| formula | symmetry | system | theory | remark | result |
|---|---|---|---|---|---|
| tetragonal Pt3Pd | I4/mmm | - | PBEsol+DMFT | - | largest lasting moment of a d shell in the paramagnet 0.078 μB; largest instantaneous moment of a d shell 0.788 μB; mass enhancement of the quasiparticles 1.028 |
| orthorhombic YRuIr | Imma | (001) biaxial strain, ε = +3% | PBEsol+DMFT | - | largest lasting moment of a d shell in the paramagnet 0.250 μB; largest instantaneous moment of a d shell 1.583 μB; mass enhancement of the quasiparticles 1.175 |
| triclinic ordered W0.8Mo0.2 | P-1 | - | PBEsol+DMFT | - | largest lasting moment of a d shell in the paramagnet 0.000 μB; largest instantaneous moment of a d shell 1.714 μB; mass enhancement of the quasiparticles 1.020 |
| β-Ti3Au | Pm-3n | - | PBEsol+DMFT | - | largest lasting moment of a d shell in the paramagnet 0.209 μB; largest instantaneous moment of a d shell 1.667 μB; mass enhancement of the quasiparticles 1.231 |
| tetragonal NiPtAl4 | P4/mmm | - | PBEsol+DMFT | - | largest lasting moment of a d shell in the paramagnet 0.015 μB; largest instantaneous moment of a d shell 0.934 μB; mass enhancement of the quasiparticles 1.030 |
| tetragonal ordered LaRuGe0.5Si0.5 | P4mm | - | PBEsol+DMFT | - | largest lasting moment of a d shell in the paramagnet 0.038 μB; largest instantaneous moment of a d shell 1.464 μB; mass enhancement of the quasiparticles 1.046 |
| tetragonal Rb2MnCl4Br2 | I4/mmm | constrained to the K2MnCl4Br2 lattice | PBEsol+DMFT | - | largest lasting moment of a d shell in the paramagnet 3.290 μB; largest instantaneous moment of a d shell 3.499 μB |
| trigonal ordered VI0.25Br1.75 | P3m1 | - | PBEsol+DMFT | not the ground state | largest lasting moment of a d shell in the paramagnet 2.994 μB; largest instantaneous moment of a d shell 3.082 μB |
| Ca2ZrMnO6 | Fm-3m | on the lattice of Sr2ZrMnO6 | PBEsol+DMFT | - | largest lasting moment of a d shell in the paramagnet 2.937 μB; largest instantaneous moment of a d shell 3.138 μB |
| hexagonal InFeO3 | P6_3/mmc | pressurized to 3 GPa | PBEsol+DMFT | not the ground state | largest lasting moment of a d shell in the paramagnet 4.671 μB; largest instantaneous moment of a d shell 4.701 μB |
| tetragonal TaVTi4Ga2 | I4/mmm | (001) biaxial strain, ε = -1% | PBEsol+DMFT | - | largest lasting moment of a d shell in the paramagnet 1.255 μB; largest instantaneous moment of a d shell 2.197 μB; mass enhancement of the quasiparticles 1.639 |
| orthorhombic Gd2MnFe2 | Immm | pressurized to 5 GPa | PBEsol+DMFT | - | largest lasting moment of a d shell in the paramagnet 0.619 μB; largest instantaneous moment of a d shell 2.149 μB; mass enhancement of the quasiparticles 1.683 |
| tetragonal Sc3Pd2Au | P4/mmm | - | PBEsol+DMFT | - | largest lasting moment of a d shell in the paramagnet 0.000 μB; largest instantaneous moment of a d shell 0.736 μB; mass enhancement of the quasiparticles 1.004 |
| orthorhombic TiSi3C4 | Amm2 | (001) biaxial strain, ε = +1% | PBEsol+DMFT | - | largest lasting moment of a d shell in the paramagnet 0.038 μB; largest instantaneous moment of a d shell 1.434 μB |
| trigonal TiCr2SiC4 | P3m1 | - | PBEsol+DMFT | - | largest lasting moment of a d shell in the paramagnet 0.231 μB; largest instantaneous moment of a d shell 1.899 μB; mass enhancement of the quasiparticles 1.239 |
| monoclinic MgCdRh2Ge | Cm | - | PBEsol+DMFT | - | largest lasting moment of a d shell in the paramagnet 0.042 μB; largest instantaneous moment of a d shell 1.070 μB; mass enhancement of the quasiparticles 1.062 |
| tetragonal FeCu4S4 | I-42m | uniaxial strain ∥ [001]: +2% | PBEsol+DMFT | - | largest lasting moment of a d shell in the paramagnet 2.817 μB; largest instantaneous moment of a d shell 3.018 μB |
| tetragonal CoNiZn2 | P4/mmm | - | PBEsol+DMFT | - | largest lasting moment of a d shell in the paramagnet 0.272 μB; largest instantaneous moment of a d shell 1.355 μB; mass enhancement of the quasiparticles 1.599 |
| hexagonal ordered Zr0.5Ti0.5As | P-6m2 | - | PBEsol+DMFT | - | largest lasting moment of a d shell in the paramagnet 0.126 μB; largest instantaneous moment of a d shell 1.617 μB; mass enhancement of the quasiparticles 1.130 |
| monoclinic VNbAs2P2 | Cm | constrained to the TaNbAs2P2 lattice | PBEsol+DMFT | - | largest lasting moment of a d shell in the paramagnet 0.106 μB; largest instantaneous moment of a d shell 1.843 μB; mass enhancement of the quasiparticles 1.134 |
| trigonal Co5Pd | P-3m1 | - | PBEsol+DMFT | - | largest lasting moment of a d shell in the paramagnet 1.156 μB; largest instantaneous moment of a d shell 1.741 μB; mass enhancement of the quasiparticles 2.736 |
| monoclinic Ru2Ni | C2/c | - | PBEsol+DMFT | - | largest lasting moment of a d shell in the paramagnet 0.124 μB; largest instantaneous moment of a d shell 1.575 μB; mass enhancement of the quasiparticles 1.365 |
| tetragonal MnCo2InGa2 | I4/mmm | - | PBEsol+DMFT | - | largest lasting moment of a d shell in the paramagnet 2.893 μB; largest instantaneous moment of a d shell 3.196 μB |
| orthorhombic MnFeInGa | Pmmm | (010) biaxial strain, ε = -3% | PBEsol+DMFT | - | largest lasting moment of a d shell in the paramagnet 3.167 μB; largest instantaneous moment of a d shell 3.398 μB |